{"compound": "ordered Mg₀.₁₂₅Zn₀.₈₇₅Se", "space_group": "F-43m, #216", "system": "Ni_{Zn}, an ordered alloy, on the 24g site with 4 Se neighbours at a mean 2.46 Å", "method": "r2SCAN with HSE06 band edges", "remark": "less sure for a partly filled d or f shell; the host's gap may be too narrow; this method missed its lab check", "(+1/0) defect level above the top of the valence band [eV]": 0.33, "(+1/0) defect level below the bottom of the conduction band [eV]": 2.16, "(0/-1) defect level above the top of the valence band [eV]": 1.90, "(0/-1) defect level below the bottom of the conduction band [eV]": 0.59}
{"compound": "hexagonal La₂O₃", "system": "Y_{La}–Hf_{La} center, in its lowest form at each charge", "method": "HSE06", "remark": "not checked against measurements", "hydrostatic strain-induced shift in formation energy for charge state q = +1 at ΔV/V = -1.5%, with E_F at the valence band maximum [meV]": -104, "hydrostatic strain-induced shift in formation energy for charge state q = +1 at ΔV/V = +1.5%, with E_F at the valence band maximum [meV]": 83, "ΔE_form (-2% biaxial strain, (001) plane, q = +1, E_F at VBM) [meV]": -425, "ΔE_form (+2% biaxial strain, (001) plane, q = +1, E_F at VBM) [meV]": 365, "strain-induced shift in formation energy for the lowest-energy defect orientation, uniaxial stress along [100], -1% strain, q = +1, E_F = E_VBM [meV]": -16, "strain-induced shift in formation energy for the lowest-energy defect orientation, uniaxial stress along [100], +1% strain, q = +1, E_F = E_VBM [meV]": 30}
{"compound": "a-In-Ga-O (cation ratio In:Ga = 3:1)", "system": "O atom (bonded to 4 In; 3.86 Å from the defect) at interstitial H (charge -1; as a hydroxyl; nearest metals In at 2.5 Å, In at 2.5 Å, In at 2.6 Å, In at 2.8 Å and In at 3.2 Å)", "method": "LAK on r2SCAN geometries", "remark": "such values missed their lab check; a learned potential made the glass; metals trap two of the electrons, and in HSE06 such forms are almost never as stable as charge +1; includes a lasting rearrangement of the glass", "electric quadrupole coupling constant C_Q of the O-17 nucleus [MHz]": 1.32}
{"compound": "initially clean TiN(100) with 8.4 O atoms added per nm²", "system": "recoil ejection of Ti from the surface, kick along the outward normal to the Ti atom, which has 1 Ti-N and 4 Ti-O bonds to the surface and lies 0.25 Å below the highest atom, 0.71 nm² cell at 0 K", "method": "r²SCAN", "remark": "not checked against measurements; the free atom's calculated spin isn't the real one's", "unrelaxed removal energy of neutral Ti (all atoms fixed) [eV]": 18.31}